Crystal	Space group	Case	Method	Remark	Result	observed
yttrium silver sulfide YAgS$_2$	P3m1, #156	-	r2SCAN	-	stiffness matrix element C44 6.40 GPa; Poisson's ratio from the Hill-averaged bulk and shear moduli 0.384; aggregate compressional wave velocity V$_P$ 4.352 km s⁻¹; transverse elastic wave velocity in the polycrystal 1.889 km s⁻¹; Debye temperature from elastic constants 222.2 K	-
ordered GaSe$_{0.625}$S$_{0.375}$	P3m1, #156	Sn$_\text{Ga}$ (site 2 of 8), 1 in 24	r2SCAN+D3(BJ)	-	ΔE$_{sub}$ 1.84 eV	-
hexagonal Ho$_2$O$_3$	-	-	HSE06	not the ground state	calculated E$_{gap}$ 5.64 eV	Ho2O3 (Ia-3): band gap = 5.3 eV
Nb6CN5	P-6m2	O substituting for N (site 2 of 3), 1 in 20	r2SCAN	-	unit-cell edge length a 2.968 Å; c-axis length 17.26 Å; average distance from the dopant site to its 6 nearest neighbors 2.261 Å; per-atom volume change ΔV/V$_0$ 0.127 %	-
MgYAu4Zn2	R-3m	(11-20) surface, 11.2 Å film	r2SCAN	-	E$_{surf}$ 1.08 J/m²	-
Al2 Ga3 N2 P3	I$\bar{4}$m2, #119	(100) surface plane, 5.4 Å film	PBEsol	-	CBM depth below vacuum 4.83 eV	-
PbSn2Te3	Immm	-	HSEsol+SOC	doubtful: the gap is so narrow that the bands may be crossed or inverted	calculated minimum direct band gap 0.047 eV	-
Ti2SiSb3	P-4m2	Bi substituting for Sb (9-fold site), 1 in 12	HISS+SOC	-	electronic density of states near the Fermi level (within about 0.4 eV) 0.294 states/eV per atom	-